formula & symmetry & method & remark & HSE06-calculated average altermagnetic (AM) splitting of opposite-spin bands [eV] \\
\hline
gamma-NaFeO₂ & - & a study of an altermagnet's splitting in HSE06 (with r²SCAN's k-mesh correction) & - & 0.027 \\
SrMoF₄ & I4/mcm & a test of r²SCAN+U's magnetic order (no splitting calculated) & - & 0.000 \\
Cu₂Ni₂MnF₁₀ & P4₂/mnm & a study of an altermagnet's splitting in HSE06 (with r²SCAN's k-mesh correction) & from a coarse k-mesh & 0.122 \\
Co₂FeSb₃O₁₂ & P2₁2₁2 & a study of an altermagnet's splitting in HSE06 (with r²SCAN+U's k-mesh correction) & from a coarse k-mesh & 0.022 \\
Fe₂O(AsO₄) & P2₁/c & a test of r²SCAN+U's magnetic order (no splitting calculated) & - & 0.000 \\
MnInBr3 & Pnma & a study of an altermagnet's splitting in HSE06 (with r²SCAN+U+rVV10's k-mesh correction) & - & 0.005 \\
KMoF4 & C2/c & a study of an altermagnet's splitting in HSE06 (with r²SCAN's k-mesh correction) & - & 0.006 \\
KBaCuMn₂S₄ & Cmme & a study of an altermagnet's splitting in HSE06 (with r²SCAN's k-mesh correction) & - & 0.037 \\
KVF3 & I4/mcm & HSE06 & - & 0.000 \\
TiTcO4 & I41md & a study of an altermagnet's splitting in HSE06 (with r²SCAN+U's k-mesh correction) & from a coarse k-mesh & 0.157 \\
Na2VF4 & Pbam & a test of r²SCAN+U's magnetic order (no splitting calculated) & - & 0.000 \\
BaPr2MnS5 & I4/mcm & a test of r²SCAN's magnetic order (no splitting calculated) & - & 0.000 \\
RuO₄ & C2/c & a test of r²SCAN's magnetic order (no splitting calculated) & - & 0.000 \\
perovskite NaMnF₃ & - & a study of an altermagnet's splitting in HSE06 (with r²SCAN's k-mesh correction) & from a coarse k-mesh & 0.002 \\
1:2 ordered perovskite Ba₃NiNb₂O₉ & - & a test of r²SCAN+U's magnetic order (no splitting calculated) & - & 0.000 \\
NaCuFe₂Te₄ & Cm & a study of an altermagnet's splitting in HSE06 (with r²SCAN's k-mesh correction) & from a coarse k-mesh & 0.083 \\
LiOsO₂F₂ & Pnc2 & a test of r²SCAN's magnetic order (no splitting calculated) & - & 0.000 \\
RbMn₂SbS & I4mm & a study of an altermagnet's splitting in HSE06 (with r²SCAN's k-mesh correction) & - & 0.248 \\
MnFeO2(OH)2 & P21 & a test of r²SCAN's magnetic order (no splitting calculated) & - & 0.000 \\
γ-MnO(OH) & P2₁/c & a test of r²SCAN+U's magnetic order (no splitting calculated) & - & 0.000 \\
Fe₂VO₅ & C2/c & a study of an altermagnet's splitting in HSE06 (with r²SCAN+U's k-mesh correction) & from a coarse k-mesh & 0.243 \\
Cs₂AgFeCl₆ double perovskite & - & a test of r²SCAN+U's magnetic order (no splitting calculated) & - & 0.000 \\
IrOF₃ & Cc & a test of r²SCAN's magnetic order (no splitting calculated) & - & 0.000 \\
FeVO3(OH) & Cc & a test of r²SCAN+U's magnetic order (no splitting calculated) & - & 0.000 \\